Calculations on (0001)-oriented Y3Si5 contact on (111)-oriented silicon, with carbon substituted for silicon at the interface (1.3×10¹⁴/cm²) with DFT-HSE06 (remark: another sort of site lies lower; an idealized interface; the same calculation in r2SCAN failed its lab check) yield a ΦBn of 0.22 eV and a Schottky barrier height for holes of 0.93 eV.

Calculations on La2Si2O7(011) [P21/c] covered by LaMg3(100) [Fm-3m] with r2SCAN+rVV10 yield a minimum distance across the interface d_min of 2.01 angstrom and a dipole-induced potential shift at the interface of 2.59 eV.

Calculations on a MoSi2N4/SnS2 van der Waals heterostructure with HSE06 with r2SCAN's spin-orbit shift yield a calculated energy gap of SnS2 of 2.457 eV and a calculated energy gap of MoSi2N4 of 2.396 eV.

Calculations on a-La0.7Ta0.3O1.8/InP with dielectric-dependent PBE0 (remark: a learned potential made the glass; this method failed its lab check) yield a calculated insulator band gap of 5.670 eV.